First-principles data

Within HSE06 ΔSCF on r²SCAN geometries, an O atom (neighbours In at 2.10 Å (which has 6 O), In at 2.13 Å (6 O), In at 2.18 Å (5 O), In at 2.39 Å (4 O); 3.07 Å from the defect) at an O vacancy (charge 0; the missing O was bonded to 4 In; nearest metals In at 1.9 Å, In at 2.2 Å, In at 2.3 Å, In at 2.7 Å and In at 3.9 Å) in amorphous multicomponent oxide with In, Ga and Zn cations in a mole ratio of 4:1:1 (remark: not checked against measurements; a learned potential made the glass) is found to have a core-level O 1s binding-energy shift (relative to its element's mean in the defect-free film) of -0.51 eV.
An O atom (of a hydroxyl; neighbours Zn at 1.94 Å (which has 4 O), Zn at 2.04 Å (4 O), Zn at 2.14 Å (4 O); H at 0.971 Å; 0.97 Å from the defect) at an O vacancy holding two H (charge +2; as one H on metal and a hydroxyl; the missing O was bonded to 1 Ga and 3 Zn; nearest metals Ga at 1.7 Å, Zn at 2.1 Å, Zn at 2.3 Å, Zn at 2.9 Å and Ga at 3.4 Å) in amorphous Ga-Zn oxide (Ga:Zn = 1:2) was studied in r²SCAN ΔSCF (remark: a learned potential made the glass; without the cell's charged background, about 0.2 eV higher per unit of positive charge), where its core-level O 1s binding-energy shift (relative to its element's mean in the defect-free film) equals 2.10 eV.
An O atom (bonded to 2 Hf at 1.95 to 1.97 Å with an angle of 112°; 4.5 Å from the defect's centre; 0.3 Å into the monoclinic HfO2 from the interface) at interstitial H (charge -1; 4.1 Å into the amorphous SiO2 from the interface) in a stack of (001)-oriented monoclinic HfO₂ on amorphous SiO₂ was studied in HSE06 ΔSCF (remark: atoms' shifts narrowly missed their lab check; one small model of the interface), where its core-level O 1s binding-energy shift (relative to the mean line inside the monoclinic HfO2 without the defect) equals -1.47 eV.
Pt substituting for Mg (Pt_Mg) in magnesium monoxide (charge -2, atom: O with 4 Mg at 1.90 to 2.13 Å and 1 Pt at 2.03 Å, 2.0 Å from the defect) was studied in HSE06 ΔSCF on r²SCAN geometries (remark: such values missed their lab check), where its core-level O 1s binding-energy shift (relative to the perfect crystal) equals -1.31 eV.
An O atom (neighbours Ga at 1.80 Å (which has 4 O), Zn at 1.91 Å (4 O), Zn at 1.95 Å (5 O)) in amorphous Ga-Zn oxide (Ga:Zn = 1:1) (defect-free, quenched sample 6) was studied in r²SCAN ΔSCF (remark: not checked against measurements; a learned potential made the glass), where its core-level O 1s binding-energy shift (relative to its element's mean in the defect-free film) equals -0.49 eV.
An O atom (in C3H7AlO; bonded to C and Al) of the adsorbed product of the step O-H* + O-AlMe(OiPr)* → (O)2Al(OiPr)* + CH4 (earlier: AlMe2(OiPr) monomer binds at O-H and loses Me as CH4) on hydroxylated (0001) surface of α-Al₂O₃ with a bridging OH density of 15.3 nm⁻² (adsorbed at an areal density of 0.73/nm²) was studied in PBEsol ΔSCF on r²SCAN+rVV10 geometries (remark: its lab check passed, but had no case like this; the product may have lower forms), where its core-level O 1s binding-energy shift (relative to the substrate's own line) equals 0.56 eV.
Within LAK ΔSCF on r²SCAN geometries, an O atom (neighbours In at 2.07 Å (which has 5 O), In at 2.10 Å (5 O), In at 2.13 Å (5 O); 2.63 Å from the defect) at an O vacancy (charge 0; the missing O was bonded to 3 In and 1 Zn; nearest metals In at 1.6 Å, In at 2.1 Å, In at 2.4 Å, Zn at 2.7 Å and In at 3.7 Å) in amorphous In-Zn oxide (In:Zn = 2:1) (remark: not checked against measurements; a learned potential made the glass; it may ionize in a larger cell) is found to have a core-level O 1s binding-energy shift (relative to its element's mean in the defect-free film) of -0.20 eV.
An O atom (bonded to 4 Hf at 2.09 to 2.26 Å; 2.5 Å from the defect's centre; 3.9 Å into the amorphous HfO2 from the interface) at an O vacancy (charge 0; 5.3 Å into the amorphous HfO2 from the interface) in a stack of HfO2 on Si(001) was studied in PBEsol ΔSCF on HSE06 geometries (remark: atoms' shifts narrowly missed their lab check; one small model of the interface), where its core-level O 1s binding-energy shift (relative to the same atom without the defect) equals 0.08 eV, its initial-state part of the O 1s shift (relative to the same atom without the defect) equals 0.21 eV and its final-state (screening) part of the O 1s shift (relative to the same atom without the defect) equals -0.13 eV.
Within HSE06 ΔSCF, an O atom (bonded to 4 Hf at 2.02 to 2.19 Å; 1.9 Å from the defect's centre; 1.6 Å into the amorphous HfO2 from the interface) at an O vacancy (charge +2; 0.5 Å into the amorphous HfO2 from the interface) in a stack of amorphous HfO2 on amorphous Al2O3 (remark: atoms' shifts narrowly missed their lab check; one small model of the interface; includes a wider rearrangement of the stack; atoms move off their sites) is found to have a core-level O 1s binding-energy shift (relative to the same atom without the defect) of 0.78 eV.
An O atom (bonded to 1 O at 1.45 Å, 1 Al at 1.98 Å and 1 Zr at 2.07 Å; bonded to the added Al; 1.6 Å into the orthorhombic Hf0.5Zr0.5O2 from the interface) at an O vacancy with 2 Al in place of Hf and Zr beside it (charge +2; 1.2 Å into the orthorhombic Hf0.5Zr0.5O2 from the interface) in a stack of interface model of orthorhombic Hf₀.₅Zr₀.₅O₂(100) on a-SiO₂ was studied in HSE06 ΔSCF (remark: atoms' shifts narrowly missed their lab check; one small model of the interface; the alloy is an ordered stand-in), where its core-level O 1s binding-energy shift (relative to the mean line inside the orthorhombic Hf0.5Zr0.5O2 without the defect) equals 3.04 eV.
A random atom in amorphous indium-zinc oxide (1:1 In:Zn) (without defects) was studied in r²SCAN ΔSCF (remark: not checked against measurements; a learned potential made the glass), where its core-level O 1s binding-energy shift (relative to its element's mean in the defect-free film, mean over the 13 sites where it's bonded to 3 In and 1 Zn) equals -0.05 eV, its core-level O 1s binding-energy shift (relative to its element's mean in the defect-free film, mean over the 6 sites where it's bonded to 4 In) equals -0.11 eV, its core-level O 1s binding-energy shift (relative to its element's mean in the defect-free film, mean over the 8 sites where it's bonded to 1 In and 3 Zn) equals -0.02 eV, its core-level Zn 2p binding-energy shift (relative to its element's mean in the defect-free film, mean over 14 sites) equals 0.04 eV, its core-level Zn 2p binding-energy shift (relative to its element's mean in the defect-free film, lowest of 14 sites) equals -0.31 eV and its core-level Zn 2p binding-energy shift (relative to its element's mean in the defect-free film, highest of 14 sites) equals 0.42 eV.
Within PBEsol ΔSCF on r²SCAN geometries, an O atom (bonded to 1 Si at 1.62 Å and 1 La at 2.20 Å with an angle of 149°; bonded to the added La; 3.7 Å into the amorphous SiO2 from the electrode's outer plane) at La on Si's site (2.9 Å into the amorphous SiO2 from the electrode's outer plane) in a stack of amorphous SiO2 between TiN(001) electrodes with 1.7 more O per nm² (remark: atoms' shifts narrowly missed their lab check; one small model of the interface; atoms move off their sites) is found to have a core-level O 1s binding-energy shift (relative to the same atom without the defect) of -1.89 eV, an initial-state part of the O 1s shift (relative to the same atom without the defect) of -1.15 eV and a final-state (screening) part of the O 1s shift (relative to the same atom without the defect) of -0.74 eV.
The O atom (of those within 4 Å) whose 1s level changes most at interstitial H (charge -1) in amorphous gallium-zinc oxide (5:1 Ga:Zn) was studied in LAK ΔSCF on r²SCAN geometries (remark: not checked against measurements; a learned potential made the glass; without the cell's charged background, about 0.2 eV higher per unit of positive charge; some sites include a lasting rearrangement of the glass; most sites probably have a lower form), where its core-level O 1s binding-energy shift (relative to its element's mean in the defect-free film, mean over 32 sites) equals -0.49 eV, its core-level O 1s binding-energy shift (relative to its element's mean in the defect-free film, lowest of 32 sites) equals -1.40 eV, its core-level O 1s binding-energy shift (relative to its element's mean in the defect-free film, highest of 32 sites) equals 0.81 eV, its core-level O 1s binding-energy shift (relative to its element's mean in the defect-free film, mean over the 8 sites where it's bonded to 2 Ga and 1 Zn) equals -0.75 eV, its core-level O 1s binding-energy shift (relative to its element's mean in the defect-free film, mean over the 18 sites where it's bonded to 3 Ga) equals -0.35 eV and its core-level O 1s binding-energy shift (relative to its element's mean in the defect-free film, mean over the 4 sites where it's bonded to 3 Ga and 1 Zn) equals -0.28 eV.
An O atom (neighbours Ga at 1.89 Å (which has 4 O), In at 2.21 Å (4 O), In at 2.30 Å (6 O), In at 2.35 Å (4 O); 2.48 Å from the defect) at an O vacancy holding two H (charge 0; as two H on metals; the missing O was bonded to 1 In and 2 Ga; nearest metals Ga at 2.0 Å, In at 2.1 Å, Ga at 2.5 Å, In at 3.0 Å and Ga at 3.4 Å) in amorphous multicomponent oxide with In, Ga and Zn cations in a mole ratio of 2:3:1 was studied in HSE06 ΔSCF on r²SCAN geometries (remark: not checked against measurements; a learned potential made the glass), where its core-level O 1s binding-energy shift (relative to its element's mean in the defect-free film) equals 0.04 eV.
An O atom (bonded to 1 S at 1.51 Å and 2 Hf at 2.27 to 2.35 Å; bonded to the added S; 1.5 Å into the amorphous HfO2 from the interface) at an O vacancy with added S (charge +6; 2.2 Å into the amorphous HfO2 from the interface) in a stack of amorphous In₂O₃ capped with amorphous HfO₂ was studied in r²SCAN ΔSCF on HSE06 geometries (remark: atoms' shifts narrowly missed their lab check; one small model of the interface; includes a wider rearrangement of the stack), where its core-level O 1s binding-energy shift (relative to the same atom without the defect) equals 3.87 eV.
An O atom (bonded to 2 Si at 1.65 to 1.66 Å with an angle of 147°; 2.5 Å from the defect's centre; 1.2 Å into the amorphous SiO2 from the interface) at a Si dangling bond (backed by two Si and one Ge, a model of the Pb1 centre) with added OH (charge 0; 0.2 Å into the amorphous SiO2 from the interface) in a stack of SiO₂/strained-Si₀.₇₅Ge₀.₂₅(001) (in-plane lattice constant of Si) was studied in r²SCAN ΔSCF on HSE06 geometries (remark: atoms' shifts narrowly missed their lab check; one small model of the interface; the alloy is an ordered stand-in), where its core-level O 1s binding-energy shift (relative to the mean line inside the amorphous SiO2 without the defect) equals -0.26 eV.
Within HSE06 ΔSCF on r²SCAN geometries, an O atom (neighbours Ga at 1.90 Å (which has 4 O), Ga at 1.91 Å (5 O), In at 2.18 Å (5 O)) in amorphous multicomponent oxide with In, Ga and Zn cations in a mole ratio of 1:4:1 (pristine structure from quench run 5) (remark: not checked against measurements; a learned potential made the glass) is found to have a core-level O 1s binding-energy shift (relative to its element's mean in the defect-free film) of 0.29 eV.
Within HSE06 ΔSCF on r²SCAN geometries, an O atom (neighbours Ga at 1.82 Å (which has 5 O), In at 2.19 Å (5 O), In at 2.23 Å (6 O), In at 2.58 Å (7 O); 2.36 Å from the defect) at an O vacancy with one H 2.4 Å away (charge -1; as H on metal; the missing O was bonded to 1 In and 2 Ga; the metals nearest to the vacant site are Ga at 1.3 Å, In at 1.9 Å, Ga at 2.2 Å, Ga at 3.6 Å and In at 3.6 Å) in amorphous In-Ga oxide (In:Ga = 1:1) (remark: not checked against measurements; a learned potential made the glass; metals trap two of the electrons, and in HSE06 such forms are almost never as stable as charge +1; without the cell's charged background, about 0.2 eV higher per unit of positive charge) is found to have a core-level O 1s binding-energy shift (relative to its element's mean in the defect-free film) of -0.75 eV.
Within r²SCAN ΔSCF, Y substituting for Zr paired with an O vacancy (Y_Zr–V_O) in zircon (ZrSiO₄) (charge -1, atom: O with 1 Si at 1.61 Å, 1 Zr at 2.20 Å and 1 Y at 2.24 Å, 2.2 Å from the defect) (remark: such values missed their lab check) is found to have a core-level O 1s binding-energy shift (relative to the perfect crystal) of -0.57 eV, an initial-state part of the O 1s shift (relative to the perfect crystal) of -0.66 eV and a final-state (screening) part of the O 1s shift (relative to the perfect crystal) of 0.09 eV.
Within RPBE ΔSCF on r²SCAN+rVV10 geometries, an O atom (bonded to C) of intact adsorbed CO on clean (0001) surface of cobalt (adsorbed at an areal density of 1.19/nm²) (remark: not checked against measurements) is found to have a core-level O 1s binding-energy shift (relative to O bonded to C in gaseous CO, after adding the adsorbate-free surface's work function) of -7.08 eV.
Within r²SCAN ΔSCF on r²SCAN+rVV10 geometries, an O atom (in C12H10Co2O6; bonded to C; one of 5 alike) of reacted dicobalt hexacarbonyl tert-butylacetylene (rearranged) on Mo(110) with one threefold-site O atom per two top-layer Mo atoms (2×1 periodicity) (adsorbed at an areal density of 0.55/nm²) (remark: not checked against measurements; other products may be lower) is found to have a core-level O 1s binding-energy shift (relative to O bonded to C in gaseous CCTBA, after adding the adsorbate-free surface's work function) of -1.96 eV, an initial-state part of the O 1s shift (relative to O bonded to C in gaseous CCTBA, after adding the adsorbate-free surface's work function) of 0.36 eV and a final-state (screening) part of the O 1s shift (relative to O bonded to C in gaseous CCTBA, after adding the adsorbate-free surface's work function) of -2.32 eV.
An O atom (bonded to Mo) of intact adsorbed MoO2Cl2 on bare bixbyite Y2O3(111) (coverage 0.52 per nm²) was studied in r²SCAN ΔSCF on r²SCAN+rVV10 geometries (remark: not checked against measurements; partly dissociated, with a bond stretched by over 18%; at best metastable, as a reacted form is lower; less sure, as electrons probably drifted into a level that the hole pulls down), where its core-level O 1s binding-energy shift (relative to O bonded to Mo in gaseous MoO2Cl2) equals -2.28 eV and its final-state (screening) part of the O 1s shift (relative to O bonded to Mo in gaseous MoO2Cl2) equals -1.45 eV.
Within PBEsol ΔSCF on HSE06 geometries, an O atom (bonded to 1 H at 0.99 Å and 2 Al at 1.79 to 1.86 Å; bonded to the added H; 0.4 Å into the amorphous In3GaZn2O8 from the interface) at C on O's site with added H (charge +7; 0.6 Å into the amorphous In3GaZn2O8 from the interface) in a stack of amorphous In₃GaZn₂O₈ capped with amorphous Al₂O₃ (remark: atoms' shifts narrowly missed their lab check; one small model of the interface; includes a wider rearrangement of the stack; an unsure alignment; atoms move off their sites) is found to have a core-level O 1s binding-energy shift (relative to the same atom without the defect) of 2.04 eV, an initial-state part of the O 1s shift (relative to the same atom without the defect) of 1.06 eV and a final-state (screening) part of the O 1s shift (relative to the same atom without the defect) of 0.98 eV.
Within PBEsol ΔSCF on r²SCAN+rVV10 geometries, an O atom (bonded to H and C; donating an H bond to O) of intact adsorbed HCOOH on surface-hydroxylated m-HfO₂(001) (7.6 OH_br/nm²) (adsorbed at an areal density of 0.95/nm²) (remark: not checked against measurements; at best metastable, as a reacted form is lower) is found to have a core-level O 1s binding-energy shift (relative to O bonded to H and C in gaseous HCOOH) of -1.70 eV.
Within PBEsol ΔSCF on r²SCAN+rVV10 geometries, an O atom (bonded to O, and to N of the surface) of intact adsorbed O3 on bare GaN(10-10) (coverage 1.01 per nm²) (remark: not checked against measurements; at best metastable, as a reacted form is lower; less sure, as electrons probably drifted into a level that the hole pulls down) is found to have a core-level O 1s binding-energy shift (relative to O bonded to O in gaseous O3) of -3.75 eV.
Within LAK ΔSCF on r²SCAN geometries, the O atom (of those within 4 Å) whose 1s level changes most at an O vacancy holding one H (charge -1; with two electrons trapped on metals) in amorphous In-Ga-Zn oxide (In:Ga:Zn = 2:1:3) (remark: not checked against measurements; a learned potential made the glass; without the cell's charged background, about 0.2 eV higher per unit of positive charge; most sites may ionize in a larger cell; some sites aren't minima in HSE06; some sites include a lasting rearrangement of the glass; most sites are probably less stable than at charge +1) is found to have a core-level O 1s binding-energy shift (relative to its element's mean in the defect-free film, mean over 25 sites) of -0.34 eV, a core-level O 1s binding-energy shift (relative to its element's mean in the defect-free film, lowest of 25 sites) of -1.14 eV, a core-level O 1s binding-energy shift (relative to its element's mean in the defect-free film, highest of 25 sites) of 0.35 eV, a core-level O 1s binding-energy shift (relative to its element's mean in the defect-free film, mean over the 3 sites where it's bonded to 1 In, 1 Ga and 2 Zn) of 0.19 eV and a core-level O 1s binding-energy shift (relative to its element's mean in the defect-free film, mean over the 5 sites where it's bonded to 1 In and 2 Zn) of -0.69 eV.
Within LAK ΔSCF on r²SCAN geometries, an O atom (neighbours Ga at 1.91 Å (which has 4 O), Ga at 1.97 Å (4 O), Ga at 2.09 Å (5 O), Zn at 2.25 Å (4 O); 2.0 Å from the defect) at an O vacancy (charge +2; the missing O was bonded to 2 Ga and 1 Zn; nearest metals Zn at 1.9 Å, Ga at 1.9 Å, Ga at 3.0 Å, Zn at 3.3 Å and Ga at 3.5 Å) in amorphous gallium-zinc oxide (2:1 Ga:Zn) (remark: not checked against measurements; a learned potential made the glass; without the cell's charged background, about 0.2 eV higher per unit of positive charge) is found to have a core-level O 1s binding-energy shift (relative to its element's mean in the defect-free film) of 0.97 eV.
An O atom (bonded to 1 H at 0.98 Å and 2 Al at 1.77 to 1.81 Å; bonded to the added H; 4.9 Å into the amorphous Al2O3 from the interface at the Ga face (0001) of Al0.25Ga0.75N) at interstitial H (charge +1; 4.9 Å into the amorphous Al2O3 from the interface at the N face (000-1) of Al0.25Ga0.75N) in a stack of Al₂O₃ on (0001) Al₀.₂₅Ga₀.₇₅N was studied in r²SCAN ΔSCF on HSE06 geometries (remark: atoms' shifts narrowly missed their lab check; one small model of the interface; the glass has partly ordered), where its core-level O 1s binding-energy shift (relative to the same atom without the defect) equals 3.12 eV.
An O atom (bonded to 4 Hf at 2.02 to 2.71 Å; 2.3 Å from the defect's centre; 4.8 Å into the amorphous HfO2 from the interface) at an O vacancy (charge 0; 5.2 Å into the amorphous HfO2 from the interface) in a stack of amorphous HfO2 on monolayer WS2 was studied in PBEsol ΔSCF on HSE06+D3(BJ) geometries (remark: atoms' shifts narrowly missed their lab check; one small model of the interface), where its core-level O 1s binding-energy shift (relative to the mean line inside the amorphous HfO2 without the defect) equals 0.33 eV, its initial-state part of the O 1s shift (relative to the mean line inside the amorphous HfO2 without the defect) equals 0.42 eV and its final-state (screening) part of the O 1s shift (relative to the mean line inside the amorphous HfO2 without the defect) equals -0.09 eV.
An O atom (in C4H10AlO; bonded to C and Al, and to Ge of the surface) of the adsorbed product of the step AlMe2(OiPr) → AlMe(OiPr)* + Me* on clean (100) surface of germanium with p(2×2) ordering of buckled dimers (adsorbed at an areal density of 0.78/nm²) was studied in HSE06 ΔSCF on r²SCAN+rVV10 geometries (remark: not checked against measurements; the product may have lower forms), where its core-level O 1s binding-energy shift (relative to O bonded to C and Al in gaseous AlMe2(OiPr)) equals 0.34 eV.
Within HSE06 ΔSCF, an O atom (bonded to 2 Si at 1.63 to 1.64 Å with an angle of 143°; 4.3 Å from the defect's centre; 0.6 Å into the amorphous SiO2 from the Si0.75Ge0.25/SiO2 interface at the channel's upper face) at a Si vacancy with added H (charge 0; spin moment 1 μB; 2.7 Å into the Si0.75Ge0.25 from the Si0.75Ge0.25/SiO2 interface at the channel's upper face) in a stack of HfO₂/SiO₂ gate stack on Si₀.₇₅Ge₀.₂₅(001) biaxially strained to Si (remark: atoms' shifts narrowly missed their lab check; one small model of the interface; the alloy is an ordered stand-in; the mean of any spin-split line) is found to have a core-level O 1s binding-energy shift (relative to the mean line inside the amorphous SiO2 on the channel's upper face without the defect) of -0.67 eV.
Within r²SCAN ΔSCF, an O atom (bonded to 3 Hf at 1.98 to 2.45 Å; 2.7 Å from the defect's centre; 2.6 Å into the amorphous HfO2 from the electrode's outer plane) at a Ti vacancy (in the electrode's outer plane against the amorphous HfO2) in a stack of a-HfO₂/a-SiO₂ capacitor with TiN(001) top and bottom electrodes and an extra 1.7 O atoms per nm² (remark: atoms' shifts narrowly missed their lab check; one small model of the interface; the stack has a lower, rebuilt form; the shift's zero is unsure by a few tenths of an eV) is found to have a core-level O 1s binding-energy shift (relative to the mean line 3 to 5.5 Å from the metal in the amorphous HfO2 without the defect) of -0.94 eV.